DFT results

compound & case & method & remark & result \\
\hline
Pca2₁ ZrO2 with 6.25% Al on cation sites, compensated by vacancies on 1.56% of O sites & (001) film at -3% biaxial strain, one quasi-random Zr30Al2O63 cell, single domain, axis 1 the long one and 3 along the polarization as counted from fluorite & r²SCAN+rVV10 & not checked against measurements & stiffness coefficient C11 426 GPa; stiffness coefficient C22 401 GPa; stiffness coefficient C33 436 GPa; stiffness coefficient C23 162 GPa; stiffness coefficient C13 135 GPa; stiffness coefficient C12 203 GPa \\
Zn/Zr co-substituted wurtzite AlN with cation-site fractions of 16.7% Zn and 16.7% Zr & stress-free, one quasi-random Al32Zn8Zr8N48 cell, single domain & r²SCAN+rVV10 & not checked against measurements & stiffness coefficient C11 314 GPa; stiffness coefficient C12 144 GPa; stiffness coefficient C13 124 GPa; stiffness coefficient C33 266 GPa; stiffness coefficient C44 93 GPa \\
wz-AlN & (0001) film at +3% biaxial strain, single domain & r2SCAN & not checked against measurements & stiffness coefficient C11 351 GPa; stiffness coefficient C12 95 GPa; stiffness coefficient C13 103 GPa; stiffness coefficient C33 294 GPa; stiffness coefficient C44 133 GPa \\
Pca2₁ HfO2 with 3.12% Be on cation sites, compensated by vacancies on 1.56% of O sites & (111) film at 0% biaxial strain, one quasi-random Hf31BeO63 cell, single domain, axis 1 the long one and 3 along the polarization as counted from fluorite & r²SCAN+rVV10 & not checked against measurements & stiffness coefficient C11 378 GPa; stiffness coefficient C22 390 GPa; stiffness coefficient C33 375 GPa; stiffness coefficient C23 124 GPa; stiffness coefficient C13 113 GPa; stiffness coefficient C12 148 GPa \\
polar orthorhombic (Pca21) Hf0.5Zr0.5O2 with V on 12.5% of the cation sites and N on 6.25% of the anion sites & stress-free, one quasi-random Hf14Zr14V4O60N4 cell, single domain, axis 1 the long one and 3 along the polarization as counted from fluorite & r2SCAN & not checked against measurements; the polar phase is strongly distorted & stiffness coefficient C11 235 GPa; stiffness coefficient C22 372 GPa; stiffness coefficient C33 351 GPa; stiffness coefficient C23 132 GPa; stiffness coefficient C13 61 GPa; stiffness coefficient C12 110 GPa \\
Pca2₁ ZrO2 with 3.12% Ca on cation sites, compensated by vacancies on 1.56% of O sites & (111) film at +2% biaxial strain, one quasi-random Zr31CaO63 cell, single domain, axis 1 the long one and 3 along the polarization as counted from fluorite & r2SCAN & not checked against measurements & stiffness coefficient C11 256 GPa; stiffness coefficient C22 356 GPa; stiffness coefficient C33 362 GPa; stiffness coefficient C23 113 GPa; stiffness coefficient C13 71 GPa; stiffness coefficient C12 95 GPa \\
Pca2₁ Hf0.5Zr0.5O2 with 6.25% La on cation sites, compensated by vacancies on 1.56% of O sites & (001) film at +1% biaxial strain, one quasi-random Hf15Zr15La2O63 cell, single domain, axis 1 the long one and 3 along the polarization as counted from fluorite & LDA & not checked against measurements & stiffness coefficient C11 343 GPa; stiffness coefficient C22 363 GPa; stiffness coefficient C33 347 GPa; stiffness coefficient C23 122 GPa; stiffness coefficient C13 112 GPa; stiffness coefficient C12 131 GPa \\
polar orthorhombic (Pca21) HfO2 with Y on 6.25% of the cation sites and F on 3.12% of the anion sites & stress-free, one quasi-random Hf30Y2O62F2 cell, single domain, axis 1 the long one and 3 along the polarization as counted from fluorite & LDA & not checked against measurements & stiffness coefficient C11 413 GPa; stiffness coefficient C22 405 GPa; stiffness coefficient C33 393 GPa; stiffness coefficient C23 139 GPa; stiffness coefficient C13 132 GPa; stiffness coefficient C12 168 GPa \\
Be/Si co-substituted wurtzite GaN with cation-site fractions of 25% Be and 25% Si & stress-free, one quasi-random Ga24Be12Si12N48 cell, single domain & r²SCAN+rVV10 & not checked against measurements & stiffness coefficient C11 387 GPa; stiffness coefficient C12 122 GPa; stiffness coefficient C13 97 GPa; stiffness coefficient C33 428 GPa; stiffness coefficient C44 116 GPa \\
wurtzite AlN alloyed with Y at 8.33% of the cation sites & (0001) film at +2% biaxial strain, one quasi-random Al44Y4N48 cell, single domain & r2SCAN & not checked against measurements & stiffness coefficient C11 327 GPa; stiffness coefficient C12 114 GPa; stiffness coefficient C13 108 GPa; stiffness coefficient C33 284 GPa; stiffness coefficient C44 118 GPa \\
wurtzite GaN alloyed with Sc at 16.7% of the cation sites & (0001) film at -3% biaxial strain, one quasi-random Ga40Sc8N48 cell, single domain & LDA & not checked against measurements & stiffness coefficient C11 354 GPa; stiffness coefficient C12 176 GPa; stiffness coefficient C13 135 GPa; stiffness coefficient C33 386 GPa; stiffness coefficient C44 70 GPa \\
Pca2₁ ZrO2 with 9.38% Ca on cation sites, compensated by vacancies on 4.69% of O sites & stress-free, one quasi-random Zr29Ca3O61 cell, single domain, axis 1 the long one and 3 along the polarization as counted from fluorite & r²SCAN+rVV10 & not checked against measurements; the polar phase is strongly distorted & stiffness coefficient C11 320 GPa; stiffness coefficient C22 358 GPa; stiffness coefficient C33 364 GPa; stiffness coefficient C23 126 GPa; stiffness coefficient C13 105 GPa; stiffness coefficient C12 124 GPa \\